DFT results

When the Na2TlPS4 (100) surface (space group No. 121) (7.0 Å film) is calculated with r²SCAN+rVV10, the electron affinity is 3.20 eV.